Simulation summary

Nb replacing Hf in hafnium sulfide (Hf2S) [#194] (on 1 of 16 sublattice sites) was studied in LAK, where its average DOS within approximately ±0.4 eV of the Fermi level equals 0.477 states/eV per atom.